Calculated properties

## Cu$_6$Ge$_2$HI$_7$ (space group P3m1, trigonal)
r²SCAN with independent particles and HSE06's gap results
polarization anisotropy of the absorption onset: 1.74 eV
ion-clamped dielectric constant within the independent-particle approximation (IPA): 6.37
theoretical maximum solar cell efficiency for a film 500 nm thick: 24.8 %
absorption coefficient at 589 nm: 1.58 per μm

## Ba$_4$InSb$_3$O$_{12}$ (space group P4/mmm, tetragonal)
r²SCAN+rVV10 results
E$_f$: -2.39 eV atom⁻¹

## K2RuSnH6 (space group Fm-3m)
r2SCAN results
K$_0$: 49 GPa

## L12 TiPt3 (space group Pm-3m)
r2SCAN results
√⟨v_F²⟩: 3.87 10⁵ m/s
intraband plasma frequency for a-axis polarisation: 2.52 eV
plasma energy along the b direction: 2.52 eV
plasma frequency along the c axis: 2.52 eV

## VTe3 (space group Cmcm)
r²SCAN+rVV10 results
maximum local moment m$_{max}$: 1.06 Bohr magnetons
μ$_{0M}$: 0.00 T
magnitude of the spin polarization at the Fermi level: 0.00 %
energy gain of the FM state over the most stable alternative spin configuration: -19 meV per magnetic atom

## (201) Mo$_5$IrB$_4$ surface (space group P4/m, tetragonal)
r2SCAN results
E$_{vac}$ − E$_F$: 4.79 eV

## ScTi$_2$N$_3$ (space group Immm, orthorhombic), double counting: following, bands: r2scan, kelvin: 600, wavelength: 633
r²SCAN+DMFT at 600 K with no U on the anions, paramagnetic results
lowest DMFT plasmon energy E$_p$ (most conductive polarization or polarization average): 2.35 eV

## CuPt2AuO6 (space group Cmmm)
r²SCAN+U results
calculated band gap E$_g$: 0.00 eV

## WGe2 (space group I4/mmm)
r2SCAN results
middle principal plasma frequency normalised by the highest: 0.78
fraction of incident solar radiation absorbed by a flat surface: 48 %
daylight transmittance at a film thickness of 200 nm: 0.00 %
plasmonic FOM (−Re ε/Im ε) at 555 nm: 0.00
reflectance at 555 nm: 56 %
absolute reflectance anisotropy between polarizations at 555 nm: 10 points

## AuHgCd (space group I4mm, tetragonal)
r²SCAN+rVV10 results
cell volume per atom: 19.9 Å³ per atom

## Ti$_3$Ru$_2$O$_{11}$ (space group C2/c, monoclinic)
HSE06, on the structure from r²SCAN results
high-frequency dielectric constant: 9.99

## CuSn2S4 (space group Fd-3m)
r²SCAN+rVV10 results
lowest plasma energy ħω_p over all polarisations: 3.26 eV
middle principal plasma frequency normalised by the highest: 1
fraction of incident solar radiation absorbed by a flat surface: 68 %
daylight transmittance at a film thickness of 200 nm: 1 %
plasmonic FOM (−Re ε/Im ε) at 555 nm: 0.00
reflectance at 555 nm: 29 %

## RhSi4O8N2Br (space group P21/m)
r²SCAN+rVV10 results
rigidity modulus: 19 GPa
elastic modulus: 46 GPa

## LiBC (space group P6$_3$/mmc, hexagonal), carriers: holes, per-atom: 0.1
r2SCAN results
r2SCAN-calculated critical temperature for superconductivity at a hole doping level of 0.1 per atom: 45.2 K
r2SCAN superconducting transition temperature from anisotropic theory with 0.1 holes per atom: 90.4 K
electron-phonon coupling strength calculated with r2SCAN at a hole concentration of 0.1 per atom: 0.93
ω$_{log}$ (r2SCAN, 0.1 holes/atom): 61.9 meV

## LiCaO (space group P4/nmm, tetragonal)
r2SCAN results
theoretical density: 2.26 g/cc
energy relative to competing phases: 62 meV per atom
E$_{coh}$: 4.25 eV atom⁻¹
N(E$_F$): 0.15 per eV per atom

## Mg4Ti2Ta3N9 (space group P-3m1)
r2SCAN results
net spin moment: 0.00 Bohr magnetons per atom

## HgAl$_2$GeSb$_4$ (space group I$\bar{4}$, tetragonal)
r2SCAN results
theoretical density: 5.55 g/cc
energy relative to competing phases: 64 meV per atom
E$_{coh}$: 2.78 eV atom⁻¹

## CaGeO$_3$ (space group R$\bar{3}$, rhombohedral)
r2SCAN results
net spin moment: 0.00 Bohr magnetons per atom

## HfTa3Nb4 (space group Im-3m)
r2SCAN results
E$_f$: 0.05 eV atom⁻¹

## HgZn$_5$Se$_3$S$_3$ (space group Pmm2, orthorhombic), wavelength: 405, thickness: 500, diameter: 20, bias: 1.2, gap: HSE06, bands: semilocal
HSE06, with r²SCAN's spin-orbit correction results
calculated absorber energy bandgap (E$_g$) in the photodiode: 1.66 eV

## NiCu$_3$Ga$_4$Al$_4$ (space group P$\bar{4}$3m, cubic)
PBEsol results
cell volume per atom: 15.3 Å³ per atom

## (021) VW surface (space group Cmmm, orthorhombic)
PBEsol results
E$_{vac}$ − E$_F$: 3.85 eV

## TiTc$_2$Sb (space group Fm$\bar{3}$m, cubic), spin-orbit: if heavy
the Boltzmann equation for a metal (r²SCAN, scaled by Ziman's formula, with PBEsol's spin-orbit correction) results
phonon-limited resistivity at 77 K from the Ziman formula (r2SCAN, including any spin-orbit correction): 1.48 μΩ-cm

## Cr$_{20}$O$_{29}$S (space group C2, monoclinic)
r²SCAN+U results
theoretical density: 5.14 g/cc
energy relative to competing phases: 42 meV per atom